Simulation summary

Formula; Space group; System; Functional; Formation enthalpy [eV]
TiNbFe4; F-43m, cubic; neutral Fe-on-Nb antisite, 24-atom simulation cell, with respect to the elemental phases; SevenNet-0 (machine-learned potential); 0.57